Simulation summary

Calculations on Sc(Me-amd) adsorbed on Al/Sc-terminated Al3Sc(111) (Me-amd: N,N'-dimethylacetamidinate) with r²SCAN+rVV10//rev-vdW-DF2 (remark: the same calculation in rev-vdW-DF2 missed its lab check) yield a formation energy referenced to solid Sc and gas-phase CH4, NH3 and H2 of 2.53 eV.
Calculations on amorphous indium gallium oxide (2:1 In:Ga) with one O replaced by F (O site, d(O–Ga) = 1.86, 1.94 Å and d(O–In) = 2.26 Å in the pristine structure, EF = E_CBM, chemical potentials from ½F2 and ½O2) with DFT-HSE06 (remark: a learned potential made the glass; not checked against measurements; one site in one model) yield a formation energy of the defect in the +1 charge state of -0.94 eV.